Computed values

Within DFT-HSE06, a neutral O self-interstitial (O(i)) in MgVGaO4 (space group Imma, no. 74) (28-atom cell) is found to have a total spin magnetic moment of the cell of 6 μB and a maximum site-projected spin moment of 1.659 μB. Within DFT-PBEsol, In substituting for Sr in double perovskite Sr2AlTaO6 (space group Fm-3m) (25% In) (remark: doubtful) is found to have a total spin magnetic moment of the cell of 0.309 μB and a maximum site-projected spin moment of 0.097 μB. Within DFT-r2SCAN, a Sr substitutional on K (SrK) in K2NaAlP2 (space group Ibam, no. 72) (1 in 8) (remark: doubtful: the moment doesn't fit the electron count, so bands are partly filled on this k-mesh) is found to have a total spin magnetic moment of the cell of 0.778 μB and a maximum site-projected spin moment of 0.083 μB. Within DFT-PBEsol, O substituting for Cl in Cs2SeF2Cl4 (space group I4/mmm) (1 in 16) is found to have a total spin magnetic moment of the cell of 1 μB and a maximum site-projected spin moment of 0.279 μB. A P substitutional on O (PO) (site 2 of 2) in La3BiO6 (space group R-3, no. 148) (1 in 24) was studied in DFT-PBEsol, where its total spin magnetic moment of the cell equals 1 μB and its maximum site-projected spin moment equals 0.460 μB. A neutral S vacancy (site 5 of 5) in Hf3ZrS5Se3 (space group P3m1) (36-atom cell) was studied in r2SCAN+D3(BJ) (remark: doubtful: the moment doesn't fit the electron count, so bands are partly filled on this k-mesh), where its total spin magnetic moment of the cell equals 1.83 μB and its maximum site-projected spin moment equals 0.263 μB. A neutral B monovacancy (VB) in BSiPN4 (space group R3, no. 146) (56-atom cell) was studied in r2SCAN+rVV10, where its total spin magnetic moment of the cell equals 3 μB and its maximum site-projected spin moment equals 0.473 μB. ZnAg5Nb2S8 (space group P1, no. 1) (close pair) was studied in HISS, where its total spin magnetic moment of the cell equals 2 μB.